Simulation summary

| Formula | System | Method | Remark | Result |
|---|---|---|---|---|
| amorphous SiO2 with 4.1 OH per nm² | reaction O-H* + MoO2Cl2 → O-MoO2Cl* + HCl at a full inhibitor layer of butyl(dimethylamino)dimethylsilane (bound by SiMe2(nBu)(NMe2) + H* → SiC6H15* + C2H7N; 2.1 per nm²), 1.45 nm² cell | r²SCAN+rVV10 | not checked against measurements; one patch of a glass that a learned potential made; the slab has a lower form | transition-state energy (relative to the separated reactants) 0.44 eV; activation barrier (from the adsorbed state) 0.97 eV; reaction energy (from the separated reactants to the adsorbed products) 0.11 eV; reaction energy (from the separated reactants to the separated products) 0.11 eV |
| bare (111) face of copper | reaction [C5H9O2]* + HfCl4 → Cl* + [C5H9O2]HfCl3* at a full inhibitor layer of pivalic acid (bound by tBuCOOH → C5H9O2* + ½ H2; 3.4 per nm²), 1.48 nm² periodic slab model | r²SCAN+rVV10 | not checked against measurements; the top may be a constrained point on the way into the layer | transition-state energy (relative to the separated reactants) 0.15 eV |
| amorphous Al₂O₃ surface with an OH density of 7.2 nm⁻² | reaction [C6H5S]* + MoCl5 → Cl* + [C6H5S]MoCl4 at a full inhibitor layer of benzenethiol (bound by PhSH + OH* → C6H5S* + H2O; 2.7 per nm²), less one molecule per cell,, 1.11 nm² periodic slab model | HSE06-D3(BJ)//r²SCAN+rVV10 | not checked against measurements; an unconfirmed saddle; one patch of a glass that a learned potential made; the slab has a lower form | transition-state energy (relative to the separated reactants) -1.15 eV; activation barrier (from the adsorbed state) 0.71 eV |
| a-Si₃N₄ surface bearing 4.3 NH₂ groups and 4.3 NH groups per nm² | reaction N-H* + Ru(cymene)(chd) → N-Ru(cymene)(chd·H)* (Ru(cymene)(chd) = (1,3-cyclohexadiene)(p-cymene)ruthenium) at a full inhibitor layer of acetic acid (bound by AcOH + NH2* → C2H3O2* + NH3; 4.3 per nm²), less one molecule per cell,, 1.16 nm² periodic slab model | optB88-vdW//r²SCAN+rVV10 | not checked against measurements; a spectator ligand has slipped on or left its metal; an unconfirmed saddle; its edge-sharing tetrahedra may be unusually reactive; one patch of a glass that a learned potential made; the slab has a lower form | transition-state energy (relative to the separated reactants) 0.86 eV; activation barrier (from the adsorbed state) 2.18 eV; shift of the transition-state energy by the inhibitor (inhibited less uninhibited surface, each at its best site) 0.57 eV |
| bare W(110) | reaction HfCp(OMe)3 → Hf(C5H5)(OMe)2* + OMe* (HfCp(OMe)3 = (cyclopentadienyl)trimethoxohafnium) at a full inhibitor layer of (dimethylamino)trimethylsilane (bound by SiMe3(NMe2) → SiC5H14N* + ½ H2; 2.0 per nm²), 1.48 nm² cell | r²SCAN+rVV10 | not checked against measurements; from a constrained structure, not a true saddle; its electronic state is in doubt; the inhibitors move aside, over an unknown barrier | transition-state energy (relative to the separated reactants) 1.35 eV; activation barrier (from the adsorbed state) 2.05 eV; shift of the transition-state energy by the inhibitor (inhibited less uninhibited surface, each at its best site) 4.66 eV |
| bare (0001) face of ruthenium | reaction Ta(NMe2)5 → Ta(NMe2)4* + NMe2* (Ta(NMe2)5 = pentakis(dimethylamido)tantalum) at a full inhibitor layer of bis(dimethylamino)dimethylsilane (bound by SiMe2(NMe2)2 → SiC6H17N2* + ½ H2; 1.9 per nm²), less one molecule per cell,, 1.57 nm² periodic slab model | r²SCAN+rVV10 | not checked against measurements; an unconfirmed saddle; the inhibitors move aside, over an unknown barrier | transition-state energy (relative to the separated reactants) -0.27 eV; activation barrier (from the adsorbed state) 0.99 eV; shift of the transition-state energy by the inhibitor (inhibited less uninhibited surface, each at its best site) 2.05 eV |
| amorphous HfO2 with 6.7 OH per nm² | reaction O-H* + HfCp(NMe2)3 → O-Hf(C5H5)(NMe2)2* + HNMe2 (HfCp(NMe2)3 = (cyclopentadienyl)tris(dimethylamido)hafnium) at a full inhibitor layer of hexafluoroacetylacetone (enol) (bound by Hhfac + OH* → C5HO2F6* + H2O; 2.5 per nm²), 1.19 nm² cell | HSE06-D3(BJ)//r²SCAN+rVV10 | not checked against measurements; from a constrained structure, not a true saddle; one patch of a glass that a learned potential made | transition-state energy (relative to the separated reactants) 4.38 eV; activation barrier (from the adsorbed state) 5.00 eV; shift of the transition-state energy by the inhibitor (inhibited less uninhibited surface, each at its best site) 6.13 eV |
| Mo(110)-(2×1)-O (0.5 ML, threefold hollow sites) | reaction Hf(NMe2)4 → C8H23HfN4* + H* (by C-H scission, with the H going to the surface's O; Hf(NMe2)4 = tetrakis(dimethylamido)hafnium), 1.12 nm² periodic slab model | rev-vdW-DF2//r²SCAN+rVV10 | r2SCAN+rVV10 missed its lab check on barriers; crowded by its periodic images; other bonds change too | transition-state energy (relative to the separated reactants) -1.46 eV |
| clean TiN(100) | reaction [CH3O]* + Hf(NMe2)4 → NMe2* + [CH3O]Hf(NMe2)3 (Hf(NMe2)4 = tetrakis(dimethylamido)hafnium) at a full inhibitor layer of trimethoxy(propyl)silane (bound by Si(nPr)(OMe)3 → SiC5H13O2* + CH3O*; 1.7 per nm²), 1.78 nm² periodic slab model | r²SCAN+rVV10 | not checked against measurements; an unconfirmed saddle | transition-state energy (relative to the separated reactants) 0.31 eV |